We ran LAK on r²SCAN geometries on a Zn atom (bonded to 4 O; 2.23 Å from the defect) at an O vacancy holding one H (charge -1; as H on metal; the missing O was bonded to 2 In, 1 Ga and 1 Zn; nearest metals In at 1.6 Å, In at 2.0 Å, Zn at 2.2 Å, Ga at 3.3 Å and Ga at 3.4 Å) in InGaZnO4 with an amorphous structure (remark: such values missed their lab check; a learned potential made the glass; metals trap two of the electrons, and in HSE06 such forms are almost never as stable as charge +1; the sign means little, as η is near 1) and found that its electric quadrupole interaction constant C_Q(⁶⁷Zn) is 30.8 MHz.
When a Zn atom (bonded to 4 O; 3.72 Å from the defect) at an O vacancy holding one H (charge -1; as H on metal; the missing O was bonded to 1 In and 3 Zn; nearest metals Zn at 1.5 Å, Zn at 1.8 Å, In at 2.0 Å, Zn at 2.5 Å and Zn at 3.1 Å) in amorphous indium-zinc oxide (1:3 In:Zn) is calculated with LAK on r²SCAN geometries (remark: such values missed their lab check; a learned potential made the glass; it may ionize in a larger cell; metals trap two of the electrons, and in HSE06 such forms are almost never as stable as charge +1), the electric quadrupole interaction constant C_Q(⁶⁷Zn) is -12.6 MHz.